First-principles data

scalar-relativistic r²SCAN gives the Rb–La pair (neutral atoms, isolated) (lowest state identified, spin-unrestricted SCF) a ⟨S**2⟩ at r = 1.4 Å of 6.01, a ⟨S**2⟩ at r = 1.5 Å of 1.01, a ⟨S**2⟩ at r = 1.6 Å of 1.01, a ⟨S**2⟩ at r = 1.8 Å of 2.28, a ⟨S**2⟩ at r = 2 Å of 2.26 and a ⟨S**2⟩ at r = 2.2 Å of 2.04. scalar-relativistic r²SCAN predicts that the Ti–Fe pair (neutral atoms, isolated) (lowest state identified, spin-unrestricted SCF) has a ⟨S**2⟩ at r = 1.1 Å of 0.00, a ⟨S**2⟩ at r = 1.2 Å of 0.00, a ⟨S**2⟩ at r = 1.3 Å of 0.11, a ⟨S**2⟩ at r = 1.4 Å of 0.10 and a ⟨S**2⟩ at r = 1.5 Å of 0.07. scalar-relativistic r²SCAN gives the Br–Pd pair (neutral atoms, isolated) (lowest state identified, spin-unrestricted SCF) a ⟨S**2⟩ at r = 0.7 Å of 0.75, a ⟨S**2⟩ at r = 0.8 Å of 0.75, a ⟨S**2⟩ at r = 0.9 Å of 0.75, a ⟨S**2⟩ at r = 1 Å of 0.76, a ⟨S**2⟩ at r = 1.1 Å of 0.76 and a ⟨S**2⟩ at r = 1.2 Å of 0.75. scalar-relativistic r²SCAN gives the Ca–Xe pair (neutral atoms, isolated) (lowest state identified, spin-unrestricted SCF) a ⟨S**2⟩ at r = 2 Å of 0.00, a ⟨S**2⟩ at r = 2.2 Å of 0.00, a ⟨S**2⟩ at r = 2.4 Å of 0.00, a ⟨S**2⟩ at r = 2.6 Å of 0.00, a ⟨S**2⟩ at r = 2.8 Å of 0.00 and a ⟨S**2⟩ at r = 3 Å of 0.00. scalar-relativistic r²SCAN gives the Ge–Ta pair (neutral atoms, isolated) (lowest state identified, spin-unrestricted SCF) a ⟨S**2⟩ at r = 0.35 Å of 0.76, a ⟨S**2⟩ at r = 0.4 Å of 0.76, a ⟨S**2⟩ at r = 0.45 Å of 0.75, a ⟨S**2⟩ at r = 0.5 Å of 0.76, a ⟨S**2⟩ at r = 0.6 Å of 0.76 and a ⟨S**2⟩ at r = 0.7 Å of 0.75. scalar-relativistic r²SCAN predicts that the Cd–Hf pair (neutral atoms, isolated) (lowest state identified, spin-unrestricted SCF) has a ⟨S**2⟩ at r = 0.9 Å of 6.02, a ⟨S**2⟩ at r = 1 Å of 6.02, a ⟨S**2⟩ at r = 1.1 Å of 6.03, a ⟨S**2⟩ at r = 1.2 Å of 6.03, a ⟨S**2⟩ at r = 1.3 Å of 6.01 and a ⟨S**2⟩ at r = 1.4 Å of 6.01. scalar-relativistic r²SCAN predicts that the Mn–Cu pair (neutral atoms, isolated) (lowest state identified, spin-unrestricted SCF) has a ⟨S**2⟩ at r = 2 Å of 12.04 and a ⟨S**2⟩ at r = 2.2 Å of 12.04. scalar-relativistic r²SCAN predicts that the Cr–Mn pair (neutral atoms, isolated) (lowest state identified, spin-unrestricted SCF) has a ⟨S**2⟩ at r = 1.1 Å of 0.76, a ⟨S**2⟩ at r = 1.2 Å of 0.75, a ⟨S**2⟩ at r = 1.3 Å of 0.89, a ⟨S**2⟩ at r = 1.4 Å of 1.02, a ⟨S**2⟩ at r = 1.5 Å of 1.54 and a ⟨S**2⟩ at r = 1.6 Å of 2.00. scalar-relativistic r²SCAN predicts that the F–Ti pair (neutral atoms, isolated) (lowest state identified, spin-unrestricted SCF) has a ⟨S**2⟩ at r = 0.125 Å of 0.75, a ⟨S**2⟩ at r = 0.15 Å of 0.75, a ⟨S**2⟩ at r = 0.2 Å of 0.75, a ⟨S**2⟩ at r = 0.25 Å of 0.75, a ⟨S**2⟩ at r = 0.3 Å of 0.75 and a ⟨S**2⟩ at r = 0.35 Å of 0.75. scalar-relativistic r²SCAN predicts that the K–Sb pair (neutral atoms, isolated) (lowest state identified, spin-unrestricted SCF) has a ⟨S**2⟩ at r = 0.6 Å of 6.01, a ⟨S**2⟩ at r = 0.7 Å of 6.01, a ⟨S**2⟩ at r = 0.8 Å of 6.01, a ⟨S**2⟩ at r = 0.9 Å of 2.01, a ⟨S**2⟩ at r = 1 Å of 0.00 and a ⟨S**2⟩ at r = 1.1 Å of 0.00. scalar-relativistic r²SCAN gives the Ar–Hf pair (neutral atoms, isolated) (lowest state identified, spin-unrestricted SCF) a ⟨S**2⟩ at r = 3.5 Å of 2.02. scalar-relativistic r²SCAN predicts that the isolated neutral S–S diatomic system (lowest state identified, spin-unrestricted SCF) has a ⟨S**2⟩ at r = 1 Å of 2.01, a ⟨S**2⟩ at r = 1.1 Å of 2.01, a ⟨S**2⟩ at r = 1.2 Å of 2.01, a ⟨S**2⟩ at r = 1.3 Å of 2.01, a ⟨S**2⟩ at r = 1.4 Å of 2.01 and a ⟨S**2⟩ at r = 1.5 Å of 2.01.